DFT results

DFT (LDA) predicts that the (110) facet of Al4Mn (I4/m) (8.8 Å slab) has a net magnetization of 0.37 Bohr magnetons per atom. DFT-r2SCAN gives Co3NiPt4 (P1) a net magnetization of 1.05 Bohr magnetons per atom. DFT-r2SCAN gives the (10-10) facet of NiPd5 (R32) (8.1 Å slab) a net magnetization of 0.48 Bohr magnetons per atom. DFT (LDA) gives the (100) surface of Rh2CoSb (I4/mmm) (7.9 Å film) a net magnetization of 0.53 Bohr magnetons per atom.